1. Sn₄Ge₁₀SiC (space group P1), under biaxial strain of -0.75% in the (001) plane: PET-OMAD-S (machine-learned potential) atomic volume 23.3 Å³ per atom
2. CuPt₅P (space group P4/mmm), with the lattice vectors of Pt₅AgP: LDA density of states N(E) averaged over approximately E_F ± 0.2 eV 0.787 states/eV per atom